Calculated properties

Formula; Space group; Method; Remark; Result
orthorhombic CaVO3; #62; r²SCAN; -; "largest atomic moment 0.81 μB; magnetisation 0.22 T; lead of parallel spins over the best other order 11 meV per magnetic atom"
orthorhombic manganese(II) niobate; #60; r2SCAN+U; -; "largest atomic moment 4.21 μB; magnetisation 0.00 T; lead of parallel spins over the best other order -1 meV per magnetic atom"
KV3O7; C2/m; r²SCAN; the magnetic order is undecided; "largest atomic moment 0.65 μB; magnetisation 0.16 T; lead of parallel spins over the best other order 0.0 meV per magnetic atom"
rhombohedral Ti4CuN2; #166; r²SCAN; the magnetic order is undecided; "largest atomic moment 0.08 μB; magnetisation 0.04 T; size of the spin polarisation at Fermi level 26 %; lead of parallel spins over the best other order 1 meV per magnetic atom"
triclinic AgVP2Te6; #1; r2SCAN+rVV10; the magnetic order is undecided; "largest atomic moment 1.93 μB; magnetisation 0.08 T; lead of parallel spins over the best other order 2 meV per magnetic atom"
tetragonal Sr7PbCu8O16; #139; r2SCAN+U; -; "largest atomic moment 0.54 μB; magnetisation 0.00 T; lead of parallel spins over the best other order -132.3 meV per magnetic atom"
perovskite calcium ruthenium trioxide; -; r²SCAN; -; "largest atomic moment 1.14 μB; magnetisation 0.41 T; size of the spin polarisation at Fermi level 100 %; lead of parallel spins over the best other order 36 meV per magnetic atom"
orthorhombic Ta2CoB2; #71; r²SCAN; -; "largest atomic moment 0.66 μB; magnetisation 0.00 T; size of the spin polarisation at Fermi level 0.00 %; lead of parallel spins over the best other order -12 meV per magnetic atom"